Computed values

[ωB97M-V//PBE0-D3(BJ)] gaseous MoCl4, 10 Pa diluted in 100 Pa N2 (remark: not checked against measurements; a ground state's spin is unsure): log10 of the equilibrium monomer fraction at 100 °C, per formula unit = 0.0, log10 of the equilibrium monomer fraction at 200 °C, per formula unit = 0.0, log10 of the equilibrium monomer fraction at 300 °C, per formula unit = 0.0, log10 of the equilibrium monomer fraction at 400 °C, per formula unit = 0.0
[r2SCAN-D4//PBE0-D3(BJ)] gaseous Cu(iPr-amd), 10 Pa in 100 Pa of N2, iPr-amd: N,N'-diisopropylacetamidinate (remark: not checked against measurements): log10 of the equilibrium monomer fraction at 100 °C, per formula unit = -24.0, log10 of the equilibrium monomer fraction at 200 °C, per formula unit = -17.2, log10 of the equilibrium monomer fraction at 300 °C, per formula unit = -12.8, log10 of the equilibrium monomer fraction at 400 °C, per formula unit = -9.7
[CCSD(T)//PBE0-D3(BJ)] gaseous RuOF4, 10 Pa diluted in 100 Pa N2 (remark: not checked against measurements): log10 of the equilibrium monomer fraction at 100 °C, per formula unit = 0.0, log10 of the equilibrium monomer fraction at 200 °C, per formula unit = 0.0, log10 of the equilibrium monomer fraction at 300 °C, per formula unit = 0.0, log10 of the equilibrium monomer fraction at 400 °C, per formula unit = 0.0
[ωB97M-V//PBE0-D3(BJ)] gaseous TaI5, 10 Pa diluted in 100 Pa N2 (remark: not checked against measurements): log10 of the equilibrium monomer fraction at 100 °C, per formula unit = 0.0, log10 of the equilibrium monomer fraction at 200 °C, per formula unit = 0.0, log10 of the equilibrium monomer fraction at 300 °C, per formula unit = 0.0, log10 of the equilibrium monomer fraction at 400 °C, per formula unit = 0.0
[ωB97M(2)//PBE0-D3(BJ)] gaseous ZrCl4, 10 Pa diluted in 100 Pa N2 (remark: not checked against measurements): log10 of the equilibrium monomer fraction at 100 °C, per formula unit = 0.0, log10 of the equilibrium monomer fraction at 200 °C, per formula unit = 0.0, log10 of the equilibrium monomer fraction at 300 °C, per formula unit = 0.0, log10 of the equilibrium monomer fraction at 400 °C, per formula unit = 0.0
[ωB97M-V//PBE0-D3(BJ)] gaseous MoBr4, 10 Pa diluted in 100 Pa N2 (remark: not checked against measurements; a ground state's spin is unsure): log10 of the equilibrium monomer fraction at 100 °C, per formula unit = 0.0, log10 of the equilibrium monomer fraction at 200 °C, per formula unit = 0.0, log10 of the equilibrium monomer fraction at 300 °C, per formula unit = 0.0, log10 of the equilibrium monomer fraction at 400 °C, per formula unit = 0.0
[ωB97M(2)//PBE0-D3(BJ)] gaseous ZrI4, 10 Pa diluted in 100 Pa N2 (remark: not checked against measurements): log10 of the equilibrium monomer fraction at 100 °C, per formula unit = 0.0, log10 of the equilibrium monomer fraction at 200 °C, per formula unit = 0.0, log10 of the equilibrium monomer fraction at 300 °C, per formula unit = 0.0, log10 of the equilibrium monomer fraction at 400 °C, per formula unit = 0.0